| crystal | space group | system | functional | remark | result |
|---|---|---|---|---|---|
| (0 0 1) Y2GeAs surface | Cmcm | 7.9 Å slab | DFT-r2SCAN | - | density of states within about 0.2 eV of the Fermi energy 0.431 states/eV per atom |
| (1 1 0) Zr5Fe4Co surface | P4/mmm | 4.4 Å slab | DFT-r2SCAN | - | density of states within about 0.2 eV of the Fermi energy 1.000 states/eV per atom; spin polarisation near the Fermi level -40.95 %; highest spin moment of any atom 2.501 μ_B |
| Mg3La3Pt2Pd | P-62m | - | DFT-HSE06 | - | density of states within about 0.2 eV of the Fermi energy 0.615 states/eV per atom |
| (0001) Au6GeBi2 surface | P-3m1 | 17.4 Å slab | DFT-r2SCAN | - | density of states within about 0.2 eV of the Fermi energy 0.351 states/eV per atom |
| (0 0 1) ε-Cu3Sn surface | Pmmn | 9.6 Å slab | DFT-HSE06 | - | density of states within about 0.2 eV of the Fermi energy 0.269 states/eV per atom |
| Sr4RhAg | C2/c | (110) surface, 14.3 Å film | DFT-r2SCAN | - | density of states within about 0.2 eV of the Fermi energy 0.632 states/eV per atom |
| (0 1 0) Ru3CuAl8 surface | Immm | 4.2 Å slab | DFT-PBEsol | - | density of states within about 0.2 eV of the Fermi energy 0.582 states/eV per atom |
| (1 1 0) MgIr8 surface | I4/mmm | 11.5 Å slab | DFT-PBEsol | - | density of states within about 0.2 eV of the Fermi energy 1.114 states/eV per atom |
| (0001) NbMo6 surface | R-3m | 6.4 Å slab | DFT (LDA) | - | density of states within about 0.2 eV of the Fermi energy 1.039 states/eV per atom |
| (0001) Pd2AuSn4 surface | R-3m | 9.2 Å slab | optB86b-vdW | - | density of states within about 0.2 eV of the Fermi energy 0.658 states/eV per atom |
| Ca2BiAs | P4/mmm | (110) surface, 7.5 Å film | DFT-HSE06 | - | density of states within about 0.2 eV of the Fermi energy 0.467 states/eV per atom |
| W4Mo4Cr | Fmmm | - | vdW-DF2 | - | density of states within about 0.2 eV of the Fermi energy 0.630 states/eV per atom |
| Mn4Al3 | - | (001) film, about 10 Å thick ({100} on the underlying cubic axes) | DFT-r2SCAN | - | density of states within about 0.2 eV of the Fermi energy 0.932 states/eV per atom |
| (1 0 1) RaMnSbF surface | P4/nmm | 8.2 Å slab | DFT-PBEsol | not the ground state | density of states within about 0.2 eV of the Fermi energy 0.508 states/eV per atom; spin polarisation near the Fermi level 17.02 %; highest spin moment of any atom 3.613 μ_B |
| Nb2RuTe4 | - | (110)-oriented film, approximately 11 Å thick, indexed in the unit cell of the ordered structure | DFT-r2SCAN | - | density of states within about 0.2 eV of the Fermi energy 0.290 states/eV per atom |
| Ba2SrCa | P4mm | - | OFR2 | - | density of states within about 0.2 eV of the Fermi energy 1.262 states/eV per atom; mean Fermi velocity ⟨v_F⟩ 2.081 10⁵ m/s |
| (0 0 1) LaIr4Ge6 surface | I-42m | 13.4 Å slab | MVS | - | density of states within about 0.2 eV of the Fermi energy 0.469 states/eV per atom |
| Hf5Bi4 | I4/m | (001) surface, 3.8 Å film | DFT-PBEsol | - | density of states within about 0.2 eV of the Fermi energy 1.194 states/eV per atom |
| (0 0 1) Ti3MoIr surface | Cmcm | 8.8 Å slab | r²SCAN+SOC | - | density of states within about 0.2 eV of the Fermi energy 0.837 states/eV per atom |
| Heusler NbNi2Ga | - | - | WC | - | density of states within about 0.2 eV of the Fermi energy 0.617 states/eV per atom; mean Fermi velocity ⟨v_F⟩ 3.268 10⁵ m/s |
| YRuSn3 | I4mm | - | DFT-HSE06 | - | density of states within about 0.2 eV of the Fermi energy 0.315 states/eV per atom |
| (1 0 0) Cu2In2Sb surface | C2/m | 12.8 Å slab | DFT-HSE06 | - | density of states within about 0.2 eV of the Fermi energy 0.367 states/eV per atom |
| RhAuCu2 | P4/mmm | (110) surface, 7.8 Å film | rVV10 | - | density of states within about 0.2 eV of the Fermi energy 1.221 states/eV per atom |
| (10-10) W2Co3Ni3 surface | R32 | 5.8 Å slab | r²SCAN+rVV10 | - | density of states within about 0.2 eV of the Fermi energy 0.783 states/eV per atom; spin polarisation near the Fermi level -21.66 %; highest spin moment of any atom 1.991 μ_B |